DFT results

orthorhombic Cu1 Ga4 Ru3 (Pmmm) by r2SCAN meta-GGA -> C44 83.6 GPa, C55 78.4 GPa, C66 118 GPa
monoclinic N1 Sc4 (C2/c) by r2SCAN meta-GGA -> C44 65.4 GPa, C55 57.8 GPa, C66 15.1 GPa, C15 8.0 GPa, C25 -0.7 GPa, C35 -12.9 GPa